Calculated properties

[r2SCAN+rVV10] AlN (wurtzite), Y content 33.3% of cation sites, uniform switching path through layered-hexagonal, (0001) film, ε_biax = -2%, one quasirandom Al₃₂Y₁₆N₄₈ cell: spontaneous polarisation along c, taken as half the switched charge = 117.5 μC/cm², mean anion–cation relative displacement = 1.230 Å, path-averaged effective charge of an anion = -2.93 e